First-principles data

2H-tungsten(IV) selenide, complex of an interstitial hydrogen atom and a tantalum-on-tungsten substitution, 2H polytype, at the measured lattice, charge 0, atom: Ta with 1 H at 1.98 Å, 6 Se at 2.55 to 2.59 Å and 2 W at 3.27 Å, part of the defect | r²SCAN ΔSCF (remark: such values missed their lab check, which had only other elements; the frozen core may make Ta's shifts 10 to 20% too large) | Ta 4f XPS chemical shift vs. Ta on the W site (q = -1) 0.68 eV | initial-state contribution to the Ta 4f core-level shift relative to substitutional Ta on the W site in charge state -1 0.64 eV | final-state component of the Ta 4f CLS (vs. Ta_W with q = -1) 0.04 eV
N2H4* dissociation to NH2NH* and H* on Ir(211) with 1.6 preadsorbed methylcyclopentadienyl groups per nm², slab area 1.82 × 10⁻¹⁴ cm² per cell | optB88-vdW//rev-vdW-DF2 (remark: the same calculation in rev-vdW-DF2 missed its lab check on clean surfaces' barriers; any barrier to entering the layer is left out) | E_a,app (from the gas-phase reactant) -0.99 eV
α-phase AlF3(11-20), ligand transfer F* + B(CH3)3 → CH3* + BF(CH3)2, which hands CH3 to a top Al atom (originally bonded to 5 F), periodic surface cell, 1.39 nm² in area | r²SCAN+rVV10 | r(C-Al) at the TS, bond formed 1.99 Å | r(B-F) at the TS, bond formed 1.48 Å | boron-carbon distance in the transition-state geometry, for the bond that breaks 2.34 Å | fluorine-aluminum distance in the transition-state geometry, for the bond that breaks 1.90 Å | lower bound on the barrier's imaginary frequency along the reaction coordinate at the transition state 186 cm-1
Q³ α-cristobalite SiO2(101) surface (4.9 SiOH nm⁻²), band of the O-H stretch of weakly hydrogen-bonded OH bonded to Hf and Si (one mode per cell) at the reacting site after the step O-HfCl3* + MeOH → O-HfCl2(OMe)* + HCl (earlier: HfCl4 binds at O-H and loses Cl as HCl), computational cell 1.6 nm² in area | rev-vdW-DF2 (remark: such values missed their lab check in r2SCAN+rVV10; the product may have lower forms) | harmonic frequency ω 3507 cm-1
reaction Cu(CH3N(CH3)CH2C(CH3)O)(dmap)* → Cu(dmap)* + CH3N(CH3)CH2C(CH3)O* on Al/Cu-terminated η2-CuAl(001) (axes b < c < a), dmap: 1-dimethylamino-2-propoxide | harmonic transition-state theory on optB88-vdW//rev-vdW-DF2 (remark: the same calculation in rev-vdW-DF2 missed its lab check on barriers; the saddle has no imaginary mode on a rigid slab) | log₁₀ of the forward rate constant k_f (s⁻¹) at 200 °C 3.9 | log₁₀ of the forward rate constant k_f (s⁻¹) at 300 °C 5.4 | log₁₀ of the forward rate constant k_f (s⁻¹) at 400 °C 6.5 | log10 of the reverse rate coefficient in s⁻¹ per surface site at 300 °C, for unit coverages of the reacting species -4.6
gas-phase protolysis Pt(MeCp)(CH3)2(OH) + H2O → Pt(MeCp)(CH3)(OH)2 + CH4 | ωB97X-D3(BJ) | entropy of reaction at 298 K and 1 bar -19.8 J/(mol K) | ZPE correction to ΔH_rxn 2.6 kJ mol⁻¹
initially bare monoclinic WO3(001), after adsorbing 1.8 HF per nm², reaction HF(g) → HF(surface, split or whole), 1.08 nm² cell | HSE06//r²SCAN+rVV10 (remark: not checked against measurements) | average ΔE of reaction over the coverage range from zero to the present coverage -0.62 eV | mean differential reaction energy over the coverage step from 0.9 per nm² to this coverage -0.76 eV
zinc-blende InP (F-43m), N on P's site next to a vacancy of P, charge 0, spin 1/2, about C1 symmetry, nucleus: P with 4 In at 2.54 to 2.58 Å, 6.64 Å from the atom with the most spin | PBEsol on HSE06 geometries (remark: this charge is never the stable one; the isotropic part lacks core polarization; in a test radical the isotropic part was over 25% off the all-electron value) | ³¹P Fermi contact hyperfine constant 64.8 MHz | ³¹P dipolar HFC A_dip (A∥ = A_iso + 2A_dip) 5.62 MHz
β phase of the clean GaAs(001)-c(4×4) surface, reaction NH3(g) → NH2* + H* (dissociative adsorption) at the two atoms of one dimer (bare As and bare As), mid-block dimer, 1.28 nm² periodic cell | r²SCAN+rVV10 (remark: not checked against measurements; other bonds change too) | reaction energy relative to the separated reactants 1.54 eV
amorphous In-Ga-Zn oxide (In:Ga:Zn = 2:1:1), Ga atom (bonded to 4 O; 3.10 Å from the defect) at interstitial H (charge +1; as a hydroxyl; nearest metals Ga at 2.3 Å, In at 2.6 Å, In at 2.8 Å, Ga at 3.1 Å and In at 3.2 Å) | LAK on r²SCAN geometries (remark: such values missed their lab check; a learned potential made the glass; includes a lasting rearrangement of the glass) | ⁷¹Ga quadrupolar coupling constant C_Q -9.8 MHz
the gas-phase silylation RuCl4 + SiHCl3 → Ru(SiCl3)Cl3 + HCl | PW6B95-D3(BJ)//ωB97X-D3(BJ) (remark: not checked against measurements; a ground state's spin is unsure) | Δ‡H at 298 K (singlet PES, referenced to separated reactants) 94.3 kJ mol⁻¹
amorphous indium-gallium oxide (2:1 In:Ga), O atom (bonded to 4 In at 2.09 to 2.29 Å), undefected host, quenched structure no. 7 | r²SCAN with semicore states (remark: such values missed their lab check; a learned potential made the glass) | electric quadrupole coupling constant C_Q of the O-17 nucleus 2.81 MHz
the product complex of the gas-phase protolysis Mo((CH3)3CN)2(N(CH3)2)2 + HCOOH → Mo((CH3)3CN)2(N(CH3)2)(HCOO) + HN(CH3)2, singlet | PW6B95-D3(BJ)//ωB97X-D3(BJ) (remark: not checked against measurements) | H − H(separated reactants) at 298 K -96.9 kJ mol⁻¹
amorphous SiO2 (OH/Si = 1/6, modeled as Si36O75H6), reaction Si-O + HBr → Si-Br + H-O of one molecule with one Si-O bond, one scissile bond of 1.64 Å selected for a low-lying transition state, with 4 O around the target Si and 2 Si around the leaving O, whose other bond is at 125° to it | r²SCAN+rVV10 (remark: this method missed its lab check on reaction energies; the glass is a bond-switching model) | ΔG of reaction at 25 °C, 1 bar per gas 0.86 eV | ΔG of reaction at 400 °C, 1 bar per gas 1.43 eV | ΔG of reaction at 900 °C, 1 bar per gas 2.15 eV
MoO2I2 on Mo(321) with 10.8 preadsorbed H atoms per nm², slab area 1.11 × 10⁻¹⁴ cm² per cell | RPBE//rev-vdW-DF2 (remark: the same calculation in rev-vdW-DF2 missed its lab check on clean surfaces; the layer rearranges into a higher form than its reference, and a lower one may exist; it may split as it lands) | adsorption energy (negative values indicate binding) -2.70 eV | change in E_ads with respect to the pristine surface (positive = less strongly bound) 2.11 eV
C-doped AlSb (F-43m, 6.25% of Al sites substituted, 1.1×10²¹ cm⁻³), periodically arranged neutral impurities, cell dimensions from r2SCAN+rVV10 for the undoped crystal, no spin-orbit interaction | HSE06 on r²SCAN geometries (remark: not checked against measurements) | host-core-aligned shift of the valence band maximum (VBM) with doping 0.022 eV | unfolded spectral weight of the valence band maximum 94 % | projection of the VBM state onto C 1.2 % | valence band edge spin splitting (minority minus majority) 0.014 eV | CBM shift upon doping, with host-core alignment 0.015 eV | spectral weight retained by the conduction band edge 85 %